First-principles data

(110) GaZnSc2 surface (space group Fm-3m), 7.0 Å slab
functional: N12
remark: doubtful: it includes the strain energy of another functional's geometry
surface energy γ: 1.49 J m-2

(11-20) InV4C2Sb surface (space group P-6m2), 7.7 Å slab
functional: PBEsol
surface energy γ: 2.20 J m-2

BaGa2Ge2 (space group I4/mmm), (100) surface, 8.9 Å film
functional: r²SCAN+D3(BJ)-ATM
surface energy γ: 0.63 J m-2

(100) NiAg2Sr2O2Se2 surface (space group I4/mmm), 7.9 Å slab
functional: PBEsol
surface energy γ: 0.85 J m-2

YNiO3 (space group Pnma), (100) surface, 8.2 Å film
functional: PET-OMat-S (machine-learned potential)
surface energy γ: 1.25 J m-2

(110) Ir2Y3Mg surface (space group P4/mmm), 9.8 Å slab
functional: HSE03
remark: doubtful: it includes the strain energy of another functional's geometry
surface energy γ: 1.12 J m-2

Ti2Ni3Cu3 (space group R32), (10-10) surface, 3.9 Å film
functional: LDA
remark: doubtful: it includes the strain energy of another functional's geometry
surface energy γ: 2.61 J m-2

(100) HgP2 surface (space group Pna2_1), 4.9 Å slab
functional: HISS
remark: doubtful: it includes the strain energy of another functional's geometry
surface energy γ: 0.40 J m-2